Formula, Space group, Method, Result
BaSnS3, #15, r2SCAN+rVV10, pressure coefficient of the band gap dE_g/dP -24.6 meV/GPa; computed band-gap deformation potential dE_g/d ln V 1.06 eV; computed hydrostatic deformation potential of the lowest direct gap (dE/d ln V) 0.25 eV; bulk modulus (K) 43.1 GPa
Sr6V9O2S22, #2, r2SCAN meta-GGA, pressure coefficient of the band gap dE_g/dP 10.1 meV/GPa; computed band-gap deformation potential dE_g/d ln V -0.51 eV; computed hydrostatic deformation potential of the lowest direct gap (dE/d ln V) -0.57 eV; slope of ln(magnetic moment) vs. ln(volume) 0.38; bulk modulus (K) 50.6 GPa
MgSnN2 (magnesium tin nitride), #33, r2SCAN meta-GGA, pressure coefficient of the band gap dE_g/dP 29.9 meV/GPa; computed band-gap deformation potential dE_g/d ln V -3.97 eV; computed hydrostatic deformation potential of the lowest direct gap (dE/d ln V) -3.97 eV; bulk modulus (K) 133 GPa
CaHfO3 (calcium hafnium oxide), #140, r2SCAN meta-GGA, pressure coefficient of the band gap dE_g/dP 2.7 meV/GPa; computed band-gap deformation potential dE_g/d ln V -0.44 eV; computed hydrostatic deformation potential of the lowest direct gap (dE/d ln V) -0.51 eV; bulk modulus (K) 166 GPa